Simulation summary

[r²SCAN+rVV10] tetragonal Ti2OsAu2 [I4/mmm, tetragonal], (110) facet: specific surface energy = 1.80 J/m²
[hybrid DFT (HSE06)] rhombohedral Cs2CeB6O12 [R-3, rhombohedral]: calculated energy band gap = 4.11 eV